Computed values

Ba2CoMoO6 in #123 | PBEsol | ρ_calc: 6.750 g/cm3 | mean nearest-neighbour distance: 2.097 Å | length of lattice vector a: 3.956 Å | lattice parameter c: 8.261 Å | average distance from the Co site to its 6 nearest neighbors: 2.069 Å
CuNbO3 in #167, uniaxial strain ∥ [11-20]: -3% | PBE (remark: doubtful: the gap is so narrow that the bands may be inverted) | electron effective mass: 0.45 mₑ
YMgBiSb in P4/nmm | PET-OMat-S (machine-learned potential) | frequency of the lowest Γ-point optical mode (negative values denote imaginary frequencies): 48.89 1/cm
GeSn in #119 | GFN1-xTB (tight binding) (remark: without LO-TO splitting) | highest phonon wavenumber at q = 0 (without LO–TO splitting): 225 1/cm